Computed values

crystal & symmetry & theory & magnitude of the In quadrupole coupling constant [MHz] & highest ν_NQR(In) [MHz] & main component Vzz of the EFG tensor at Si [×10²¹ V/m²] & quadrupole asymmetry parameter for silicon \\
\hline
Sc2Ru5InSi2 (scandium ruthenium indium silicide) & P4/mbm, No. 127 & r²SCAN & 94.3 & 15.7 & 1.11 & 0.17 \\